Within r2SCAN, B2 AgSc (Pm$\bar{3}$m) is found to have an elastic modulus c$_{11}$ of 116 GPa, an elastic modulus c$_{12}$ of 75.9 GPa and an elastic modulus c$_{44}$ of 47.8 GPa.
Within r2SCAN+rVV10, monoclinic Cs$_2$SbTl$_2$ (C2/c) is found to have a net magnetic moment μ of 0.00 μ_B/atom.
Within r2SCAN+rVV10, monoclinic ordered Hg$_{0.5}$Cd$_{0.5}$Se (Cm) is found to have an average electron effective mass of 0.04 mₑ.
Within r2SCAN, Ce2PuHf3N6 (C2/m) is found to have a Fermi-level DOS including spin-orbit effects of 0.65 per eV per atom.
Rb2TlNpF8 (I-4m2) was studied in r2SCAN+U, where its net magnetic moment μ equals 0.17 μ_B/atom.
trigonal ClH$_2$IO$_2$Sr$_2$ (P3m1) was studied in r2SCAN, where its shortest O–H distance equals 0.97 Å, its shortest Sr–O distance equals 2.51 Å, its shortest H–Cl distance equals 2.85 Å and its shortest H–I distance equals 3.07 Å.
CsTcHCl6 (Cm) was studied in r2SCAN+rVV10, where its net magnetic moment μ equals 0.00 μ_B/atom.
tetragonal Ir$_5$P$_2$Sc$_2$ (P4/mmm) was studied in r2SCAN, where its absorptive part of the interband relative permittivity at 0.5 eV equals 44, its absorptive part of the interband relative permittivity at 0.75 eV equals 21, its absorptive part of the interband relative permittivity at 1 eV equals 22, its absorptive part of the interband relative permittivity at 1.25 eV equals 22, its absorptive part of the interband relative permittivity at 1.5 eV equals 26 and its absorptive part of the interband relative permittivity at 2 eV equals 32.